Computed values

an O vacancy with added NH near the interface of amorphous HfO2 on amorphous In2O3, 0.6 Å into the amorphous In2O3 from interface 1; HISS (remark: one site in one model; the glass itself may hold the carrier; the passivant doesn't stay bonded at the defect; includes a wider rearrangement of the stack; the same calculation in HSE06 missed its lab check); +4/+2 trap level above the valence band edge of amorphous In$_2$O$_3$ 2.08 eV